Task: estimate the RPA@r²SCAN result for tetragonal AgZnSbO$_{4}$ (I-4).
Answer: energy of formation -1.12 eV per atom

Q: What does DFT (r2SCAN) give for orthorhombic HfGeO$_{4}$ (Cmmm) (under 10 GPa)?
A: The lattice constant a is 6.398 Å, the lattice constant b is 6.525 Å, the lattice constant c is 3.015 Å, the density is 8.314 g/cm³, the mean distance to the nearest neighbour is 1.906 Å and the shortest distance from Ge to its first shell of neighbours is 1.850 Å.